We ran HSE06 on a B interstitial in m-hafnium oxide (net magnetization 1 μB (q = +2), 0 μB (q = +1), metastable geometry for q = +1) (remark: one charge is never the lowest (negative U)) and found that its (2+/1+) level relative to the valence band maximum is 3.63 eV and its (2+/1+) level's depth below the conduction band minimum is 2.09 eV. When Zn incorporated on the Si sublattice in beta-silicon nitride is calculated with HSE06 (remark: the host's gap may be too narrow), the (0/1-) level relative to the valence band maximum is 0.70 eV, the (0/1-) level's depth below the conduction band minimum is 5.06 eV, the (1-/2-) level relative to the valence band maximum is 1.49 eV and the (1-/2-) level's depth below the conduction band minimum is 4.28 eV. We ran HSE06 on Ti incorporated on the Si sublattice in hafnon (hafnium silicate) (remark: less sure for a partly filled d or f shell; the host's gap may be too narrow; this method missed its lab check) and found that its (0/1-) level relative to the valence band maximum is 5.59 eV and its (0/1-) level's depth below the conduction band minimum is 1.63 eV. We ran HSE06 on a vacancy of S in free-standing monolayer SnS (puckered) (remark: such values missed their lab check) and found that its (1+/0) level relative to the valence band maximum is 0.83 eV, its (1+/0) level's depth below the conduction band minimum is 1.40 eV, its absolute (+1/0) transition level (vacuum level = 0) is -4.38 eV, its (0/1-) level relative to the valence band maximum is 1.88 eV, its (0/1-) level's depth below the conduction band minimum is 0.35 eV and its absolute (0/-1) transition level (vacuum level = 0) is -3.33 eV. We ran DD-r2SCAN on the N–P complex (Nᵢ–P_N) in α-gallium nitride (minimum-energy configuration at every charge state) (remark: not checked against measurements) and found that its (1+/0) level relative to the valence band maximum is 1.97 eV, its pressure derivative of the (+1/0) level position above the valence-band maximum is 22 meV/GPa and its d(E_C − E_T)/dp, +1/0 level is 16 meV/GPa. We ran r2SCAN+rVV10 on r2SCAN geometries on an extra Co atom in amorphous fluorosilicate glass (SiOF) with 7% F (most stable site in each amorphous cell, cell-averaged) (remark: not checked against measurements; the glass is a bond-switching model) and found that its (2+/1+) level relative to the valence band maximum is 1.80 eV, its (1+/0) level relative to the valence band maximum is 4.32 eV and its (0/1-) level relative to the valence band maximum is 4.65 eV. We ran HSE06 + a hydrogenic model with r2SCAN's band mass on a Li interstitial in corundum-type gallium oxide (remark: a lower state may be missing; the host's gap may be too narrow; this method missed its lab check) and found that its (1+/0) level relative to the valence band maximum is 4.62 eV and its (1+/0) level's depth below the conduction band minimum is 0.02 eV. We ran rev-vdW-DF2 on substitutional Sb on the Mo site in freestanding 2H-MoTe₂ monolayer (remark: such values missed their lab check) and found that its (2+/1+) level relative to the valence band maximum is -0.60 eV, its (2+/1+) level's depth below the conduction band minimum is 1.71 eV, its absolute (+2/+1) transition level (vacuum level = 0) is -5.68 eV, its (1+/0) level relative to the valence band maximum is 0.01 eV, its (1+/0) level's depth below the conduction band minimum is 1.10 eV and its absolute (+1/0) transition level (vacuum level = 0) is -5.07 eV.